| formula | space group | case | theory | remark | formation energy [eV] |
|---|---|---|---|---|---|
| MgGaSnN3 | Cc, #9 | neutral Ga(Mg), 36-site supercell, all Δμ = 0 relative to the elemental phases | PET-OMat-S (machine-learned potential) | - | 1.2 |
| Al2AsSb | Cm | neutral Al vacancy (next to 1 Al, 2 As and 4 Sb), 32-atom cell, from the pure elements | DFT-r2SCAN | doubtful: it includes the strain energy of another functional's geometry | 0.5 |